DFT results

the gas-phase ion-pair formation e⁻ + Si(OMe)3(OCH2CF3) → Si(OMe)3⁺ + OCH2CF3⁻ + e⁻ was studied in r²SCAN-D4//ωB97X-D3(BJ) (remark: not checked against measurements), where its 0 K thermochemical limit for the reaction equals 8.92 eV.

A Ga atom (bonded to 5 O; 3.95 Å from the defect) at an O vacancy (charge 0; the missing O was bonded to 3 In and 1 Zn; nearest metals In at 1.9 Å, In at 2.2 Å, Zn at 2.3 Å, In at 2.3 Å and Zn at 3.2 Å) in amorphous In-Ga-Zn-O (In:Ga:Zn = 4:2:3) was studied in r2SCAN (remark: such values missed their lab check; a learned potential made the glass; it may ionize in a larger cell), where its ⁷¹Ga QCC (C_Q) equals -5.9 MHz and its electric-field-gradient (EFG) asymmetry η equals 0.54.